First-principles data

BCo6Si2 (P-62m, hexagonal), neutral B(i) defect, 27-atom cell, μi = μi(pure element); r2SCAN+rVV10; formation energy 1.76 eV
Ti4NiAgAl6 (Imm2), neutral O interstitial, 24-atom cell, from the pure elements; r2SCAN+rVV10 (remark: doubtful: it includes the strain energy of another functional's geometry); formation energy -3.00 eV
C4GeSi4Sn (I-4, tetragonal), neutral Si(Sn) defect, 40-atom cell, μi = μi(pure element); MS0 (remark: doubtful: it includes the strain energy of another functional's geometry); formation energy -1.03 eV
AgCa3Mg2 (C2/m, monoclinic), neutral B(i) defect, 36-atom cell, μi = μi(pure element); SevenNet-0 (machine-learned potential); formation energy 1.25 eV
Cs2MgPb (Cmcm), neutral Pb vacancy, 32-atom cell, from the pure elements; MS1 (remark: doubtful: it includes the strain energy of another functional's geometry); formation energy 1.72 eV
Ba5Ga2Sb (Fmmm, orthorhombic), neutral V(Ba) defect (site 1 of 3), 32-atom cell, μi = μi(pure element); r2SCAN; formation energy 0.61 eV
CrN2 (chromium dinitride) (P6_3/mmc, hexagonal), neutral V(N) defect, 54-atom host supercell, N-rich regime; r2SCAN; formation energy 2.58 eV
Ge2Si9Sn5 (P1, triclinic), neutral V(Sn) defect (site 5 of 5), 32-atom cell, μi = μi(pure element); SG4 (remark: doubtful: it includes the strain energy of another functional's geometry); formation energy 1.13 eV
Cs4HBr3 (Cmmm), neutral H interstitial, 32-atom cell, from the pure elements; SOGGA (remark: doubtful: it includes the strain energy of another functional's geometry); formation energy 0.46 eV
Pd4Sb3SnSr2 (P-4m2, tetragonal), neutral V(Pd) defect (site 1 of 3), 30-atom cell, μi = μi(pure element); PET-OMAD-S (machine-learned potential); formation energy 1.14 eV
ZrTa2AlC2 (P63/mmc), neutral Al vacancy, 48-atom cell, from the pure elements; r2SCAN; formation energy 3.43 eV
HfTi3C2N2 (P4/mmm), neutral N vacancy (next to 2 Hf and 4 Ti), 32-atom cell, from the pure elements; PET-MAD-S 1.6 (machine-learned potential); formation energy 3.28 eV
Ti3GeO8 (P2), neutral O interstitial, 24-atom cell, from the pure elements; r2SCAN+D3(BJ)-ATM (remark: doubtful: it includes the strain energy of another functional's geometry); formation energy 2.36 eV
V3W5 (P4/mmm, tetragonal), neutral Vac(V) defect (site 1 of 2), 32-atom host supercell, V-rich regime; PET-OMat-S (machine-learned potential); formation energy 4.00 eV
O12VY6 (R-3, rhombohedral), neutral Vac(O) defect (next to 1 V), 38-atom cell, μi = μi(pure element); r2SCAN; formation energy -0.92 eV
Cu7P (Fm-3m), neutral Cu vacancy (next to 10 Cu and 2 P), 32-atom cell, P-rich; HSE06 (remark: doubtful: it includes the strain energy of another functional's geometry); formation energy 0.51 eV
HfTi4NbN6 (P3m1), neutral N vacancy (site 5 of 6), 48-atom cell, from the pure elements; r2SCAN+SOC (remark: doubtful: it includes the strain energy of another functional's geometry); formation energy 2.21 eV
C2GaZr4 (Cmcm, orthorhombic), neutral V(Ga) defect, 42-atom cell, μi = μi(pure element); r2SCAN+SOC (remark: doubtful: it includes the strain energy of another functional's geometry); formation energy 2.84 eV
double perovskite Cl6Cs2NaSb, neutral V(Sb) defect, 40-atom cell, μi = μi(pure element); HSE06; formation energy 5.10 eV
La3Pd2Ag (R-3c), neutral La vacancy, 24-atom cell, from the pure elements; r2SCAN+D3(BJ)-ATM; formation energy 2.55 eV
Sc5SbBi4 (Immm), neutral Bi vacancy (site 2 of 2), 30-atom cell, from the pure elements; r2SCAN+SOC (remark: doubtful: it includes the strain energy of another functional's geometry); formation energy 3.02 eV
Ag2Co2Nb3Ru5 (Pm, monoclinic), neutral Nb(Co) defect (next to 1 Co, 4 Nb and 7 Ru), 24-atom cell, μi = μi(pure element); PET-OMat-S (machine-learned potential); formation energy 0.85 eV
H5PtRb3 (P4/mbm, tetragonal), neutral V(H) defect (6-fold site), 36-atom cell, μi = μi(pure element); r2SCAN+D3(BJ)-ATM (remark: doubtful: it includes the strain energy of another functional's geometry); formation energy 1.11 eV
Ir3La8SeTe4 (R-3m, rhombohedral), neutral La(i) defect, 32-atom cell, μi = μi(pure element); vdW-DF2 (remark: doubtful: it includes the strain energy of another functional's geometry); formation energy 4.73 eV